Computed values

wurtzite magnesium selenide, n-type carriers / r2SCAN+SOC / Seebeck coefficient S at T = 900 K and doping concentration 1e+18 cm⁻³ -443 uV/K / Seebeck coefficient S at T = 900 K and doping concentration 1e+19 cm⁻³ -250 uV/K / Seebeck coefficient S at T = 900 K and doping concentration 1e+20 cm⁻³ -93 uV/K